formula	space group	system	theory	remark	result
Cs2PoCl2Br4	I4/mmm	Sb substituting for Po, 1 in 4	GGA-PBEsol	-	calculated widest gap near the Fermi level 1.469 eV; calculated gap between filled and empty levels 0.127 eV
Pd2SrP4	I4/mmm	-	LDA	-	density of states within about 0.4 eV of the Fermi level 0.232 states/eV per atom
Hf5Te4	I4/m	substitutional Re impurity at the Hf site (12-fold site), 1 of 15 replaced	HSE	-	density of states within about 0.4 eV of the Fermi level 0.435 states/eV per atom
Si2Te	Cmcm	ultrathin sheet, 1-layer	HSE	-	ionization energy 4.39 eV
Cr2Pd9Zn	P4/mmm	Mo substituting for Cr, 1 in 8	GGA-PBEsol	not the ground state	substitution energy -0.54 eV
(11-20) CrLiCs2Br6 surface	P-3m1	11.2 Å thick	BLYP	-	largest spin moment on one atom 2.867 μB
SnAg3Y3Se8	R-3m	neutral Y vacancy defect, 30-atom cell, μi = μi(pure element)	r²SCAN	-	formation energy 7.09 eV
C2N2H5Cl	Cmc21	-	SevenNet-0+D3(BJ) (machine-learned potential)	doubtful: it relaxed to a cell whose proportions differ from the given one's by over 8%	volume 11.9 Å³ per atom
YCuSnS3	Ama2	-	optB88-vdW	-	hole mass (harmonic mean over directions) 0.802 m_e
Ba2Mg3Zn	R-3m	-	r2SCAN+SOC	-	density of states within about 0.4 eV of the Fermi level 0.883 states/eV per atom
Mg4CsPAs2	P4/mmm	neutral native P interstitial, 32-atom cell, μi = μi(pure element)	HSE	doubtful: it includes the strain energy of another functional's geometry	formation energy 2.38 eV
ZnCdMg2S4	P3m1	-	AM05	-	calculated widest gap near the Fermi level 1.959 eV; calculated gap between filled and empty levels 1.959 eV